Benchmark for ThTe3 (P21/m)

### Density
| source | value | notes |
|---|---|---|
| r2SCAN+rVV10 | 7.15 g/cm³ | calculated |
| r2SCAN+D3(BJ) | 7.125 g/cm³ | calculated |
| optB88-vdW | 7.08 g/cm³ | calculated |
| r2SCAN+D4 | 7.06 g/cm³ | calculated |
| vdW-DF-cx | 7.45 g/cm³ | calculated |
| rev-vdW-DF2 | 7.26 g/cm³ | calculated |
| HSE06+D3 | 7.74 g/cm³ | calculated |
| expt. | 7.44 g/cm³ | ZrSe3 type, monoclinic, X-ray density, X-ray diffraction |